Simulation summary

We ran r2SCAN on HSE06 geometries on the complex formed by silicon-site magnesium and silicon-site arsenic in 4H-SiC (4H polytype, charge +1, spin 1, on the hexagonal site of Si and the quasi-cubic site of Si, about Cs symmetry, nucleus: C with 3 Si at 1.84 to 1.85 Å and 1 Mg at 2.11 Å, 3.49 Å from the atom with the most spin, mean of 2 alike) and found that its atomic spin population (Voronoi partitioning) is 0.342 electrons.

When the complex formed by oxygen-site nitrogen and oxygen-site nitrogen in HfSiO4 in I4_1/amd, tetragonal (charge +1, spin 1/2, about C1 symmetry, nucleus: Hf with 7 O at 2.09 to 2.28 Å and 1 N at 2.39 Å, 3.27 Å from the atom with the most spin) is calculated with HSE06 hybrid DFT (remark: a lower, rearranged state exists), the atomic spin population (Voronoi partitioning) is 0.028 electrons, the N_s↑ − N_s↓ in the atom's PAW sphere is 0.001 electrons, the p-projected spin magnetization within the atom's PAW sphere is 0.003 electrons and the atomic d spin population ρ_d (PAW sphere) is 0.019 electrons.